Computed values

Within r2SCAN+rVV10, the (10-10) surface of WRu5 (space group P-62m) (16.3 Å film) is found to have a density of states within about 0.2 eV of the Fermi level of 0.994 states/eV per atom.

HfZrNbS$_{6}$ (space group P312) was studied in optB86b-vdW, where its density of states within about 0.2 eV of the Fermi level equals 0.485 states/eV per atom.

Within PBEsol, the (11-20) surface of Co$_{5}$Cu (space group P-6m2) (7.4 Å thick film) is found to have a density of states within about 0.2 eV of the Fermi level of 0.959 states/eV per atom, a spin polarisation near the Fermi level of -62.98 % and a largest spin moment on one atom of 1.910 μB.

Within WC, the (110) surface of Au$_{8}$Ag (space group I4/mmm) (6.1 Å thick film) (remark: doubtful) is found to have a density of states within about 0.2 eV of the Fermi level of 0.334 states/eV per atom.

The (010) surface of Zr$_{2}$Pt$_{2}$Ga (space group C2/c) (8.4 Å thick film) was studied in HSE06, where its density of states within about 0.2 eV of the Fermi level equals 0.608 states/eV per atom.

The (11-20) surface of CoPd$_{3}$ (space group R-3m) (6.7 Å thick film) was studied in PBEsol, where its density of states within about 0.2 eV of the Fermi level equals 1.165 states/eV per atom, its spin polarisation near the Fermi level equals -45.26 % and its largest spin moment on one atom equals 2.083 μB.

Within HSE06, a (100)-oriented film of IrCu (approximately 11 Å thick, {111} in cubic notation) is found to have a density of states within about 0.2 eV of the Fermi level of 0.816 states/eV per atom.

The (11-20) surface of Ru$_{2}$CoNi$_{3}$ (space group P3m1) (5.2 Å thick film) was studied in HSE06, where its density of states within about 0.2 eV of the Fermi level equals 0.333 states/eV per atom, its spin polarisation near the Fermi level equals 18.52 % and its largest spin moment on one atom equals 2.163 μB.